First-principles data

When the (11-20) surface of RbAsF6 (R-3) (11.4 Å film) is calculated with LAK (remark: doubtful: it includes the strain energy of another functional's geometry), the surface energy is 0.17 J/m2.
We ran PBEsol on the PbSi$_{5}$C$_{6}$(10$\bar{1}$0) surface (P31m, #157) (4.8 Å film) (remark: doubtful: it includes the strain energy of another functional's geometry) and found that its surface energy is 2.73 J/m2.